Calculated properties

According to HSE06-D3(BJ)//r²SCAN+rVV10 with a CCSD(T) cluster correction, the etch step (*O)3SiF + CF4(g) → (*O)2SiF2 + *OCF3 (CF4 breaking the Si-O back bond) on F-terminated α-cristobalite SiO2(101) (4.9 F nm⁻²) (1.63 nm² cell) (remark: not checked against measurements) has an adsorption energy of the pre-reaction complex (negative if exothermic) of -0.15 eV and a reaction energy ΔEr (product relative to isolated reactants) of 0.56 eV.
At the DFT-r2SCAN level, slip by 1/2[1-10] on (111) in Si (Fd-3m) (in the shuffle set, with 10×10²⁰ free holes per cm³) (remark: not checked against measurements) shows a γus (normal relaxation only) of 1759 mJ/m², a position of the unstable stacking fault as a fraction of the slip vector (normal relaxation only) of 0.5 and an ideal shear strength (atoms relaxed only normal to the slip plane) of 16.15 GPa.
According to harmonic transition-state theory on r²SCAN+rVV10//rev-vdW-DF2, the reaction CH3CHCHCH2* → CH2CHCHCH2* + H* on Mo(110) (remark: the same calculation in rev-vdW-DF2 missed its lab check on barriers) has a base-10 logarithm of the forward reaction rate constant in s⁻¹ at 200 °C of 10.7, a base-10 logarithm of the forward reaction rate constant in s⁻¹ at 300 °C of 11.2, a base-10 logarithm of the forward reaction rate constant in s⁻¹ at 400 °C of 11.5 and a log10 of the site-normalized backward rate constant in s⁻¹ at unit coverages, 300 °C of 5.0.
According to r²SCAN+rVV10, polar orthorhombic (Pca21) ZrO2 with Ce on 6.25% of the cation sites ((111) film at -2% biaxial strain, one quasi-random Zr30Ce2O64 cell, uniform polarization reversal with oxygen crossing the cation planes, through Pbcm) (remark: not checked against measurements) has an energy barrier to polarisation reversal, ΔEb of 114.9 meV per formula unit, a relative energy of the reversed state (initial state = 0, dopants not redistributed) of 5.0 meV per formula unit, a half of the polarisation reversal 2P_s along the c-axis of 66.0 μC cm⁻² and a spontaneous polarization along the film normal of 39.4 μC cm⁻².